Computed values

barium zinc bismuth arsenide (Ba2ZnBiAs) (P2_1/m), p-type carriers by HSE06 + spin-orbit coupling → (PF/τ)_max (300 K) 2.8 ×10¹⁰ W/(m K² s), (PF/τ)_max (600 K) 8.6 ×10¹⁰ W/(m K² s), (PF/τ)_max (900 K) 14 ×10¹⁰ W/(m K² s)
Li8N2Te (I4_1md), mobile electrons by HSE06 + spin-orbit coupling → (PF/τ)_max (300 K) 24 ×10¹⁰ W/(m K² s), (PF/τ)_max (600 K) 51 ×10¹⁰ W/(m K² s), (PF/τ)_max (900 K) 67 ×10¹⁰ W/(m K² s)
orthorhombic Br3CsPb, p-type carriers by HSE06 + spin-orbit coupling → (PF/τ)_max (300 K) 11 ×10¹⁰ W/(m K² s), (PF/τ)_max (600 K) 17 ×10¹⁰ W/(m K² s), (PF/τ)_max (900 K) 19 ×10¹⁰ W/(m K² s)
magnesium zinc selenide (MgZnSe2) (Pna2_1), mobile electrons by r²SCAN + spin-orbit coupling → (PF/τ)_max (300 K) 1.7 ×10¹⁰ W/(m K² s), (PF/τ)_max (600 K) 4.7 ×10¹⁰ W/(m K² s), (PF/τ)_max (900 K) 8.5 ×10¹⁰ W/(m K² s)
magnesium sulfide (MgS) (F-43m), mobile electrons by HSE06 + spin-orbit coupling → (PF/τ)_max (300 K) 6.3 ×10¹⁰ W/(m K² s), (PF/τ)_max (600 K) 22 ×10¹⁰ W/(m K² s), (PF/τ)_max (900 K) 43 ×10¹⁰ W/(m K² s)
silver gold phosphide (AgAuP3) (C2/m), mobile electrons by HSE06 + spin-orbit coupling → (PF/τ)_max (300 K) 6.4 ×10¹⁰ W/(m K² s), (PF/τ)_max (600 K) 20 ×10¹⁰ W/(m K² s), (PF/τ)_max (900 K) 38 ×10¹⁰ W/(m K² s)
CaHfO3 (R-3c), electrons by r²SCAN + spin-orbit coupling → (PF/τ)_max (300 K) 6.4 ×10¹⁰ W/(m K² s), (PF/τ)_max (600 K) 25 ×10¹⁰ W/(m K² s), (PF/τ)_max (900 K) 50 ×10¹⁰ W/(m K² s)
platinum sulfide (PtS2) (R-3m), p-type carriers by HSE06 + spin-orbit coupling → (PF/τ)_max (300 K) 24 ×10¹⁰ W/(m K² s), (PF/τ)_max (600 K) 50 ×10¹⁰ W/(m K² s), (PF/τ)_max (900 K) 72 ×10¹⁰ W/(m K² s)
B4Bi2O10Sr (P-1), p-type carriers by r²SCAN + spin-orbit coupling → (PF/τ)_max (300 K) 10 ×10¹⁰ W/(m K² s), (PF/τ)_max (600 K) 9.5 ×10¹⁰ W/(m K² s), (PF/τ)_max (900 K) 9.9 ×10¹⁰ W/(m K² s)
InAl3As4 (P-43m), holes by HSE06 + spin-orbit coupling → (PF/τ)_max (300 K) 9.2 ×10¹⁰ W/(m K² s), (PF/τ)_max (600 K) 35 ×10¹⁰ W/(m K² s), (PF/τ)_max (900 K) 70 ×10¹⁰ W/(m K² s)
H2Na3NpO6 (Fdd2), mobile electrons by r²SCAN + spin-orbit coupling (remark: The undoped crystal's own electrons and holes change the coefficient by 10 μV/K or more up to 10²⁰ per cm³ at 900 K, and the second set's often at heavier doping and lower temperature too. Those values, of which some even have their sign reversed, hang on the gap, and on giving electrons and holes the same relaxation time. r2SCAN usually makes a gap too narrow. HSE06 gives these bands a gap of 3.14 eV; The electrons are so heavy that they may hop rather than move in bands, which the calculation assumes) → (PF/τ)_max (300 K) 0.14 ×10¹⁰ W/(m K² s), (PF/τ)_max (600 K) 0.071 ×10¹⁰ W/(m K² s), (PF/τ)_max (900 K) 0.048 ×10¹⁰ W/(m K² s)
hafnium zirconium palladium antimonide (Hf2ZrPd4Sb4) (I-42m), mobile electrons by HSE06 + spin-orbit coupling → peak τ-scaled power factor σS²/τ at 300 K under the constraint abs(S) ≥ 100 μV K⁻¹ 16 ×10¹⁰ W/(m K² s)